DFT results

crystal; case; functional; remark; result
free-standing (110) slab of tetragonal (P42/nmc) Hf0.5Zr0.5O2 with 5 cation layers; clean slab, Hf and Zr on alternating planes, indexed to a 3.6 × 3.6 × 5.2 Å bulk cell; one-shot HSE06 on r2SCAN+rVV10 orbitals and geometries; "not checked against measurements; the film left that phase as it relaxed, and what it became depends on the search"; "excess energy per surface area (mean of both faces, relative to the crystal) 1.142 J/m²; energy relative to the bulk monoclinic (P21/c) phase 499.9 meV per cation"
Pbcn ZrO2 (111) slab in vacuum (3 cation layers); indexing cell: 5.0 × 5.6 × 5.2 Å, adsorbates: none; HSE06 on r2SCAN+rVV10 geometries; "not checked against measurements; the Pbcn crystal isn't quite a minimum; the film left that phase as it relaxed, and what it became depends on the search"; "excess energy per surface area (mean of both faces, relative to the crystal) 1.106 J/m²; energy relative to the bulk monoclinic (P21/c) phase 666.7 meV per cation; magnitude of the difference between its faces' vacuum levels 0.00 eV"
isolated slab with 5 metal-atom layers built from bulk ferroelectric Pca21 HfO2 in the (111) orientation; polar axis along c, in-plane lattice parameters relaxed, areas refer to the as-cut cell, clean surfaces; one-shot HSE06 on r2SCAN+rVV10 orbitals and geometries; "not checked against measurements; includes the effect of the field from its faces' net charge"; "excess energy per surface area (mean of both faces, relative to the crystal) 1.328 J/m²; energy relative to the bulk monoclinic (P21/c) phase 444.3 meV per cation"